Calculated properties

- Al1 Mn2 Si1, (100) film, about 8 Å thick (on the ordered crystal's own axes), with Zn for the outermost Al: PBEsol density of states within about 0.2 eV of the Fermi level 0.661 states/eV per atom, spin polarisation near the Fermi level -4.11 %, largest spin moment on one atom 2.653 μB
- Mg1 Zn2 Zr1 in #225, (110) slab, 11.5 Å film: AM05 density of states within about 0.2 eV of the Fermi level 0.561 states/eV per atom
- CaPt2Ga2, (100) film, about 8 Å thick (on the ordered crystal's own axes), with Sr for the outermost Ca: HSE06 (remark: doubtful) density of states within about 0.2 eV of the Fermi level 0.374 states/eV per atom
- SnAsTe3 in P21/m: HSE06 density of states within about 0.2 eV of the Fermi level 0.371 states/eV per atom
- Co2 Pd1 in #189, (10-10) slab, 3.9 Å film: HSEsol (remark: doubtful: the cells may be in different spin or electronic states, so their differences needn't come from the stated change) density of states within about 0.2 eV of the Fermi level 0.298 states/eV per atom, spin polarisation near the Fermi level -23.95 %, largest spin moment on one atom 2.245 μB
- In3PAs2 in P-3m1, (10-10) surface, 13.7 Å film: MS-B86bl density of states within about 0.2 eV of the Fermi level 0.479 states/eV per atom
- Hg1 La1 Pd1 in #189: r2SCAN density of states within about 0.2 eV of the Fermi level 0.684 states/eV per atom
- Cu1 Si1 Y1 in #187: r²SCAN+SOC density of states within about 0.2 eV of the Fermi level 0.508 states/eV per atom, mean Fermi velocity 4.733 10⁵ m/s
- SrMg2Au4Al in R-3m: HSEsol density of states within about 0.2 eV of the Fermi level 0.350 states/eV per atom
- Hf1 Rh3 Zr2, (001) film, about 15 Å thick (on the ordered crystal's own axes), with Ni for the outermost Rh: r2SCAN density of states within about 0.2 eV of the Fermi level 0.567 states/eV per atom
- Nb4 W3 in #166, (0001) slab, 13.0 Å film: r2SCAN density of states within about 0.2 eV of the Fermi level 0.767 states/eV per atom
- Ba1 Ga1 Pd2 in #166, (10-10) slab, 7.6 Å film: PBEsol (remark: doubtful) density of states within about 0.2 eV of the Fermi level 0.662 states/eV per atom
- Co1 Pd1 Ti4 in #123, (110) slab, 8.5 Å film: r²SCAN+rVV10 density of states within about 0.2 eV of the Fermi level 0.917 states/eV per atom, spin polarisation near the Fermi level 6.29 %, largest spin moment on one atom 1.305 μB
- Ag2 Ba1 Ge2, (100) film, about 9 Å thick: r2SCAN (remark: doubtful) density of states within about 0.2 eV of the Fermi level 0.409 states/eV per atom
- Hf1 Pt1 Sr1 in #129, (100) slab, 7.0 Å film: MS0 density of states within about 0.2 eV of the Fermi level 1.251 states/eV per atom
- NiHfAs2 in P4/nmm, (100) surface, 9.5 Å film: HSE06 density of states within about 0.2 eV of the Fermi level 0.368 states/eV per atom
- Au4 In1 Sb2 Sn1 in #139: PBEsol (remark: doubtful) density of states within about 0.2 eV of the Fermi level 0.504 states/eV per atom
- As2 Pd1 Zr1 in #129: r2SCAN density of states within about 0.2 eV of the Fermi level 0.566 states/eV per atom
- Ca1 Ga5 Sc4 in #123, (110) slab, 7.1 Å film: r²SCAN+D3(BJ) (remark: doubtful) density of states within about 0.2 eV of the Fermi level 0.758 states/eV per atom
- Ag1 Au2 Zn4 in #166: HSE06 density of states within about 0.2 eV of the Fermi level 0.226 states/eV per atom
- O2 Pa1 in #225, (111) slab, 12.5 Å film: r2SCAN density of states within about 0.2 eV of the Fermi level 0.903 states/eV per atom
- Hf4 P1 Si1 in #124, (101) slab, 10.1 Å film: HSE06 density of states within about 0.2 eV of the Fermi level 0.404 states/eV per atom
- Ga3 Y4 Zn1 in #44, (010) slab, 4.3 Å film: HSE06 density of states within about 0.2 eV of the Fermi level 0.761 states/eV per atom
- As1 C2 Hf4 S1 in #187, (11-20) slab, 5.0 Å film: optB88-vdW density of states within about 0.2 eV of the Fermi level 0.574 states/eV per atom